1. Pb2GaOsO6 (lead gallium osmium oxide) (space group C2/m): r2SCAN meta-GGA volume 12 Å3/atom
2. Pb2TaMoO6 (space group C2/m): r2SCAN+U density ρ 9.77 g/cc
3. BeB6 (beryllium boride) (space group Fm-3m): DFT (PBE) volume 8 Å3/atom
4. Y2FeMoO7 (yttrium iron molybdenum oxide) (space group Imma), double counting: following, kelvin: 600: PBEsol+DMFT at 600 K, paramagnetic DMFT band gap in the paramagnetic phase 0.0 eV, largest long-lived local moment along one axis in paramagnetic DMFT 4.6 μB, largest equal-time local moment along one axis in DMFT 4.61 μB
5. La9Ni2Te8 (lanthanum nickel telluride) (space group R-3m): r2SCAN meta-GGA formation energy from the elements -1.6 eV/atom
6. ZrMnCoRh intermetallic (space group F-43m): r2SCAN meta-GGA highest magnetic moment on any atom 3.88 μB, J_s 0.98 T, abs(P(E_F)) 60 %, energy of the lowest non-ferromagnetic order relative to the ferromagnetic state 96.8 meV per magnetic atom
7. Na2AuBi intermetallic (space group Cmme): r2SCAN meta-GGA density ρ 6.76 g/cc, energy above the lowest-energy combination of other phases 33 meV per atom, cohesive energy 2.38 eV/atom
8. Fe4Co3Ga intermetallic (space group R-3m): r2SCAN meta-GGA volume 12 Å3/atom
9. BaCrReO6 (barium chromium rhenium oxide) (space group P312): r2SCAN+U formation energy from the elements -2.4 eV/atom
10. orthorhombic CeFeO3: HSE06 hybrid DFT computed direct band gap 2.21 eV, density ρ 6.76 g/cc [observed: density = 6.827 g/cm³ (perovskite, from unit-cell volume)]
11. lithium aluminum disulfide (space group I41/amd): r2SCAN meta-GGA total magnetic moment per atom 0.0 Bohr magnetons per atom
12. Ba3AsAt3 (space group I4132): r2SCAN meta-GGA computed energy gap 1.8 eV